DFT results

We ran r2SCAN+rVV10 on tetragonal ZrO2 in P42/nmc with Al at 6.25% of the cation sites, compensating O vacancies at 1.56% and non-compensating O vacancies at 1.56% of the O sites (zero stress, one Zr30Al2O62 special quasirandom structure (SQS)) and found that its calculated density is 5.924 g/cc and its effective polar phonon frequency is 229 1/cm.
When solid Zn2(C9H18NS2)4 (C9H18NS2 has SMILES CCCCN(CCCC)C(=S)[S-]) (molecular crystal, P21/c, Z = 4 (primitive cell), ordered model of the disordered structure) is calculated with rev-vdW-DF2, the calculated density is 1.352 g/cc and the lattice parameter along the unique axis is 16.280 angstrom.
When t-phase Hf0.5Zr0.5O2 (P42/nmc) with 18.8% Tm (cation-site basis) and 4.69% compensating O vacancies (O-site basis) (zero stress, one Hf13Zr13Tm6O61 special quasirandom structure (SQS)) is calculated with r2SCAN+rVV10 (remark: nearer to cubic than to tetragonal), the calculated density is 8.508 g/cc and the effective polar phonon frequency is 237 1/cm.
We ran DFT-PBEsol on antisite disorder in PtSi (space group Pnma) (long-range order parameter 0.76, where 1 is ordered and 0 random) (remark: the perfect host distorts too; the lattice partly rebuilt itself on relaxing; a cell changed shape, which a film might not allow) and found that its theoretical density is 12.2 g/cc and its volume change relative to the perfect crystal with the same number of lattice sites (uncertainty at least 0.5 percentage points) is 1.6 %.
When wz-GaN:Mg,Zr with 16.7% Mg and 16.7% Zr as percentages of all cation sites ((0001) film, -2% epitaxial strain, one Ga32Mg8Zr8N48 SQS supercell) is calculated with r2SCAN+rVV10, the calculated density is 5.561 g/cc, the ω_eff,⊥ of the polar phonons (⊥ c) is 545 1/cm and the effective polar phonon frequency along c is 486 1/cm.
When aluminum atoms randomly occupying titanium lattice sites in AlTi (space group P4/mmm, no. 123) (24% of Ti sites, equivalent to 11.8 per 100 total lattice sites) is calculated with DFT-PBEsol, the theoretical density is 3.68 g/cc and the volume change relative to the perfect crystal with the same number of lattice sites (uncertainty at least 0.5 percentage points) is -0.1 %.
We ran r2SCAN+rVV10 on tetragonal (P42/nmc) Hf0.5Zr0.5O2 with Ga on 6.25% of the cation sites and compensating vacancies on 1.56% of the O sites (clamped to the polar phase's (111) plane at -2% biaxial strain, in its own lowest orientation, one quasi-random Hf15Zr15Ga2O63 cell) (remark: the tetragonal cell is distorted, and is tetragonal only on average) and found that its calculated density is 8.116 g/cc.
We ran rev-vdW-DF2 on solid Ba(C5Me5)2(thf)2 (molecular crystal, space group C2/c, 4 formula units per primitive cell) and found that its calculated density is 1.354 g/cc and its lattice parameter along the unique axis is 20.418 angstrom.
We ran r2SCAN+rVV10 on t-phase HfO2 (P42/nmc) with 6.25% Sr (cation-site basis) and 3.12% compensating O vacancies (O-site basis) (epitaxially strained to the (111) plane of the polar phase at +2% biaxial strain, in its own lowest-energy orientation, single Hf30Sr2O62 SQS) (remark: the tetragonal cell is distorted, and is tetragonal only on average) and found that its calculated density is 9.941 g/cc and its effective polar phonon frequency is 249 1/cm.
When solid Ir(C12H21Si)(C2H4)2 (C12H21Si has SMILES Cc1c(C)c([Si](C)(C)C)[c-](C)c1C) (molecular crystal, space group P-1, 2 formula units per primitive cell, hypothetical packing copied from the Rh analogue) is calculated with rev-vdW-DF2, the calculated density is 1.779 g/cc.
When wurtzite GaN with Ca on 16.7% of the cation sites and Ti on 16.7% of the cation sites (stress-free, one quasi-random Ga32Ca8Ti8N48 cell) is calculated with r2SCAN+rVV10, the calculated density is 5.048 g/cc, the ω_eff,⊥ of the polar phonons (⊥ c) is 506 1/cm and the effective polar phonon frequency along c is 450 1/cm.
When solid Hf(C11H19O2)4 (C11H19O2 has SMILES CC(C)C(=O)C=C([O-])CC(C)(C)C) (molecular crystal in the C2/c structure, primitive cell of 2 formula units) is calculated with rev-vdW-DF2, the calculated density is 1.338 g/cc, the lattice parameter along the unique axis is 17.237 angstrom and the wavenumber of the lowest-lying optical phonon at the Brillouin zone center is 22 1/cm.
When nickel atoms randomly occupying aluminum lattice sites in Al3Ni2 (space group P-3m1, no. 164) (5% of Al sites, equivalent to 3.0 per 100 total lattice sites) is calculated with DFT-PBEsol, the theoretical density is 5.04 g/cc and the volume change relative to the perfect crystal with the same number of lattice sites (uncertainty at least 0.5 percentage points) is -0.5 %.
We ran DFT-PBEsol on amorphous Ru65Al35 (melt-quenched) (remark: a learned potential made the glass) and found that its mass per unit volume is 9.00 g/cc.
When Hf0.5Zr0.5O2 with the monoclinic P21/c structure, Ba acceptors on 9.38% of the cation sublattice, O-site vacancies (4.69%) providing charge compensation (zero stress, one Zr15Hf14Ba3O61 special quasirandom structure (SQS)) is calculated with r2SCAN+rVV10, the calculated density is 7.642 g/cc and the effective polar phonon frequency is 318 1/cm.
When the solid phase of BF3 (molecular crystal in the P-1 structure, primitive cell of 8 formula units) is calculated with rev-vdW-DF2, the calculated density is 1.980 g/cc and the wavenumber of the lowest-lying optical phonon at the Brillouin zone center is 7 1/cm.
We ran DFT-PBEsol on silicon atoms randomly occupying titanium lattice sites in TiSi2 (space group Fddd, no. 70) (9% of Ti sites, equivalent to 2.9 per 100 total lattice sites) and found that its theoretical density is 4.09 g/cc and its volume change relative to the perfect crystal with the same number of lattice sites (uncertainty at least 0.5 percentage points) is 0.5 %.
We ran DFT-PBEsol on randomly located hydrogen interstitial defects (H_i) in Al (space group Fm-3m, no. 225) (c = 2.9/100 per lattice site) and found that its theoretical density is 2.75 g/cc and its volume change relative to the perfect crystal with the same number of lattice sites (uncertainty at least 0.5 percentage points) is 0.7 %.
When tetragonal (P42/nmc) HfO2 with Al on 12.5% of the cation sites and compensating vacancies on 3.12% of the O sites, with the dopants filling adjacent cation planes in turn, normal to the polar phase's a axis (stress-free, Hf28Al4O62 cell) is calculated with r2SCAN+rVV10 (remark: the tetragonal cell is distorted, and is tetragonal only on average), the calculated density is 9.740 g/cc.
We ran r2SCAN+rVV10 on wz-Al0.75Sc0.25N:Zn,Zr with 2.08% Zn and 2.08% Zr as percentages of all cation sites (zero stress, one Al34Sc12ZrZnN48 special quasirandom structure (SQS)) and found that its calculated density is 3.485 g/cc, its ω_eff,⊥ of the polar phonons (⊥ c) is 616 1/cm and its effective polar phonon frequency along c is 508 1/cm.
When tetragonal (P42/nmc) HfO2 with Sn on 25% of the cation sites (stress-free, one quasi-random Hf24Sn8O64 cell) is calculated with r2SCAN+rVV10 (remark: the tetragonal cell is distorted, and is tetragonal only on average), the calculated density is 9.606 g/cc and the effective polar phonon frequency is 199 1/cm.
We ran rev-vdW-DF2 on solid Y2(C2H12B2N)6 (C2H12B2N has SMILES [BH3-][N+]([BH3-])(C)C) (molecular crystal, space group Pna21, 4 formula units per primitive cell) and found that its calculated density is 1.118 g/cc, its shortest of the three unit-cell edge lengths is 9.265 angstrom, its length of the second-longest crystallographic axis is 13.873 angstrom and its longest unit-cell edge is 28.114 angstrom.
When monoclinic (P21/c) HfO2 with Si on 6.25% of the cation sites (clamped to the polar phase's (001) plane at -3% biaxial strain, in its own lowest orientation, one quasi-random Hf30Si2O64 cell) is calculated with r2SCAN+rVV10, the calculated density is 10.157 g/cc and the effective polar phonon frequency is 356 1/cm.
When monoclinic (P21/c) ZrO2 with Ba on 3.12% of the cation sites and compensating vacancies on 1.56% of the O sites (clamped to the polar phase's (111) plane at +3% biaxial strain, in its own lowest orientation, one quasi-random Zr31BaO63 cell) is calculated with r2SCAN+rVV10, the calculated density is 5.942 g/cc and the effective polar phonon frequency is 329 1/cm.